Within r2SCAN+rVV10, the ligand transfer F* + Ga(CH3)3 → CH3* + GaF(CH3)2, which hands CH3 to a top La atom (originally bonded to 9 F) on LaF$_{3}$ (0001) (1.33 nm^2 surface supercell) is found to have a transition-state Bader charge of the reacting La atom of 2.29 e, a transition-state Bader charge of the reacting F atom of -0.80 e, a transition-state Bader charge of the reacting Ga atom of 1.48 e and a transition-state Bader charge of the reacting C atom of -0.42 e.